First-principles data

formula; functional; remark; result
gas-phase reaction Hf(N(CH3)2)4 → Hf(CH3NCH2)(N(CH3)2)2 + HN(CH3)2; RPBE//PBE0-D3(BJ); "the same calculation in ωB97M-V missed its lab check on main-group barriers; the saddle lies below the separated products"; activation enthalpy ΔH‡ at 298 K, one step 146.4 kJ/mol
the gas-phase reaction AsH2(NiPr2) → AsH2(NHiPr) + propene; ωB97M-V//PBE0-D3(BJ); not checked against measurements; "ΔH‡_298K for a single step 267.7 kJ/mol; Gibbs free energy of activation at 298 K and 1 bar (one step) 268 kJ/mol; Gibbs free energy of activation at 500 K and 1 bar (one step) 268 kJ/mol; Gibbs free energy of activation at 700 K and 1 bar (one step) 268 kJ/mol"